Computed values

Compound, System, Method, a-axis lattice constant [angstrom], Length of lattice vector c [angstrom], "Doped-site bond distance d_avg, averaged over the 6 nearest neighbours [angstrom]", Lattice volume change on a per-atom basis [%]
calcite-type gallium borate, "zinc atom occupying a gallium lattice site, substitution level 1/8", PBEsol, 4.599, 14.26, 2.068, 1.057